Computed values

1. Ca₂AuBi intermetallic (space group Fm3̄m): r2SCAN meta-GGA Poisson's ratio (Hill average) 0.263, longitudinal speed of sound in a polycrystal 3.310 km/s, transverse speed of sound in a polycrystal 1.877 km/s, elastic Debye temperature 206.5 K
2. RbKNaP (space group F-43m): DFT-LDA Poisson's ratio (Hill average) 0.333, longitudinal speed of sound in a polycrystal 3.655 km/s, transverse speed of sound in a polycrystal 1.829 km/s, elastic Debye temperature 206.0 K
3. barium magnesium gold silicide (BaMgAu₂Si₂) (space group P3̄m1): DFT (PBEsol) Poisson's ratio (Hill average) 0.280, longitudinal speed of sound in a polycrystal 4.082 km/s, transverse speed of sound in a polycrystal 2.255 km/s, elastic Debye temperature 270.9 K
4. Cu₃Sn intermetallic (space group Pm3̄m): PET-OMAD-S (machine-learned potential) Poisson's ratio (Hill average) 0.361, longitudinal speed of sound in a polycrystal 4.137 km/s, transverse speed of sound in a polycrystal 1.928 km/s, elastic Debye temperature 269.2 K [measured: Cu3Sn (phase not stated): Poisson's ratio 0.299 (298 K)]